| Compound | System | Theory | Ionization energy [eV] |
|---|---|---|---|
| montroydite (HgO) | (011) face, O-terminated, with 2 Hg beneath, from the bulk band edges | DFT-HSE06 | 7.16 |